| crystal | symmetry | system | theory | remark | result |
|---|---|---|---|---|---|
| Zn4S2SeTe | P3m1 | +2% uniaxial strain along [0001], other dimensions held | SevenNet-0+D3(BJ) (machine-learned potential) | - | strain energy 2.954 meV/atom; stress along the uniaxial loading direction (positive for tension) 2.080 GPa |
| HfZrSi2C4 | P3m1 | (0001) plane strained biaxially by +4.5% | PET-OMAD-S (machine-learned potential) | - | strain energy 47.79 meV/atom; ⟨σ∥⟩ (tension positive) 12.04 GPa |
| Cd3Hg2Zn3S8 | P3m1 | -1.5% uniaxial strain along [0001] | Stillinger-Weber (force field) | - | strain energy 1.685 meV/atom; stress along the uniaxial loading direction (positive for tension) -1.576 GPa |
| Sc3HfN4 | Cmmm | -3% uniaxial strain along [001], other dimensions held | MACE-MPA-0 (machine-learned potential) | - | strain energy 15.89 meV/atom; stress along the uniaxial loading direction (positive for tension) -15.39 GPa |
| RbKBrI | P4/mmm | (110) plane strained biaxially by -1.6% | LDA | - | strain energy 3.017 meV/atom; ⟨σ∥⟩ (tension positive) -0.809 GPa |
| BiNbO4 (bismuth niobium oxide) | C2/c | (010) plane strained biaxially by -0.75% | PBEsol | - | strain energy 1.445 meV/atom; ⟨σ∥⟩ (tension positive) -2.230 GPa |
| intermetallic Cr2Ir | Cmcm | (001) in-plane biaxial strain of +3%, no out-of-plane cell relaxation | r²SCAN | doubtful | strain energy 38.80 meV/atom |
| Sb4S3Se2Te | P3m1 | +1.5% [1-100] uniaxial strain, lateral dimensions fixed | r2SCAN+D3(BJ) | - | strain energy 1.475 meV/atom; stress along the uniaxial loading direction (positive for tension) 1.199 GPa |
| intermetallic TaCo | Pm-3m | (001) plane strained biaxially by -1% | PET-OMat-S (machine-learned potential) | not the ground state | strain energy 1.196 meV/atom; ⟨σ∥⟩ (tension positive) -1.387 GPa |
| CsHBr2 | I4/mcm | +1.5% shear strain between [110] and [001] | r²SCAN | - | strain energy 0.116 meV/atom; stress in shear 0.072 GPa |
| C6H2B2Cl2Se4 | P-1 | -2% biaxial strain in the (001) plane | PET-OMAD-S+D3(BJ) (machine-learned potential) | - | strain energy 0.855 meV/atom; ⟨σ∥⟩ (tension positive) -0.317 GPa |
| intermetallic NiAuIn | Imma | +0.8% uniaxial strain parallel to [010] | SevenNet-0 (machine-learned potential) | doubtful: it relaxed to a cell whose proportions differ from the given one's by over 8% | strain energy 0.210 meV/atom; stress along the uniaxial loading direction (positive for tension) 0.457 GPa |
| C8H10N2O6 | P1 | +2.4% uniaxial strain parallel to [100] | r2SCAN+D3(BJ) | - | strain energy 0.271 meV/atom; stress along the uniaxial loading direction (positive for tension) 0.410 GPa |
| Ag9Cu | P4/m | +1.5% biaxial strain in the (100) plane | GFN1-xTB (tight binding) | - | strain energy 2.193 meV/atom; ⟨σ∥⟩ (tension positive) 1.182 GPa |
| Ba3Ag2Sb4 (barium silver antimonide) | C2/m | sheared by +4.5% between the [001] and [010] axes | HISS+SOC | - | strain energy 3.120 meV/atom; stress in shear 0.664 GPa |
| CaAt2 | P-3m1 | (0001) plane strained biaxially by +3% | PET-MAD-S 1.6+D3(BJ) (machine-learned potential) | - | strain energy 5.473 meV/atom; ⟨σ∥⟩ (tension positive) 0.664 GPa |
| Sr2CaMgCu4Sb4 | C2/m | (001) plane strained biaxially by -0.5% | PET-OMAD-S (machine-learned potential) | - | strain energy 0.348 meV/atom; ⟨σ∥⟩ (tension positive) -0.514 GPa |
| ordered Hf0.5Zr0.5Si | P4/mmm | +3% uniaxial strain parallel to [100] | SevenNet-l3i5 (machine-learned potential) | - | strain energy 2.674 meV/atom; stress along the uniaxial loading direction (positive for tension) 1.513 GPa |
| HgMg4Se2Te3 | R3m | +0.8% uniaxial strain parallel to [11-20] | MACE-MPA-0+D3(BJ) (machine-learned potential) | - | strain energy 0.231 meV/atom; stress along the uniaxial loading direction (positive for tension) 0.301 GPa |
| AuIn2 | Pnma | -3% biaxial strain in the (001) plane | r²SCAN | doubtful | strain energy 10.37 meV/atom |
| LaY2B6 (lanthanum yttrium boride) | R-3m | (0001) in-plane biaxial strain of +3%, no out-of-plane cell relaxation | PBEsol | doubtful | strain energy 18.73 meV/atom |
| Ga2NAs | R3m | -0.8% biaxial strain in the (0001) plane | SevenNet-0 (machine-learned potential) | - | strain energy 0.902 meV/atom; ⟨σ∥⟩ (tension positive) -0.990 GPa |
| ordered Mg0.4Zn0.6S | Imm2 | -1% uniaxial strain parallel to [010] | MACE-MPA-0 (machine-learned potential) | - | strain energy 0.463 meV/atom; stress along the uniaxial loading direction (positive for tension) -0.698 GPa |
| Ti3Al | P63/mmc | +0.5% biaxial strain in the (11-20) plane | r2SCAN+D3(BJ)-ATM | - | strain energy 0.550 meV/atom; ⟨σ∥⟩ (tension positive) 1.126 GPa |
| Ti3Ru3IrPt2Sn3 | Imm2 | +2.25% [100] uniaxial strain, lateral dimensions fixed | r²SCAN | - | strain energy 7.019 meV/atom; stress along the uniaxial loading direction (positive for tension) 6.191 GPa |
| intermetallic Hf3VCo4 | P4/mmm | (001) plane strained biaxially by +2% | r²SCAN | doubtful | strain energy 10.48 meV/atom; ⟨σ∥⟩ (tension positive) 5.551 GPa |
| intermetallic W4Ru2CoCu | Amm2 | -1% uniaxial strain parallel to [001] | PBEsol | doubtful | strain energy 1.328 meV/atom |
| K2NiF4-type Ca2GeO4 | - | (001) plane strained biaxially by -1.5% | PET-OMat-S (machine-learned potential) | - | strain energy 4.010 meV/atom; ⟨σ∥⟩ (tension positive) -3.637 GPa |
| beta-MoGe2 | I4/mmm | -0.8% uniaxial strain along [110] | MACE-MPA-0 (machine-learned potential) | - | strain energy 1.033 meV/atom; stress along the uniaxial loading direction (positive for tension) -2.671 GPa |
| Sn2HfF8 (tin hafnium fluoride) | C2/m | (001) plane strained biaxially by -1.5% | rev-vdW-DF2 | - | strain energy 1.574 meV/atom; ⟨σ∥⟩ (tension positive) -0.818 GPa |
| Pb3SnSe2Te2 | P4/mmm | -0.75% uniaxial strain parallel to [110] | r²SCAN | - | strain energy 0.734 meV/atom; stress along the uniaxial loading direction (positive for tension) -0.970 GPa |
| Hg3S2Se | P6_3mc | (0001) plane strained biaxially by +2% | PBEsol | - | strain energy 5.800 meV/atom; ⟨σ∥⟩ (tension positive) 1.762 GPa |